1. MgK2H3F [Immm], +2% biaxial strain in the (001) plane: r2SCAN unit-cell parameter a 4.062 Å, lattice constant b 4.140 Å, lattice parameter c 13.27 Å, ρ 1.853 g/cc, ⟨dNN⟩ 2.224 Å, smallest first-neighbour distance of potassium 2.771 Å
2. Sc3Pt2In [P4/mmm]: vdW-DF-C09 E_f -1.01 eV/atom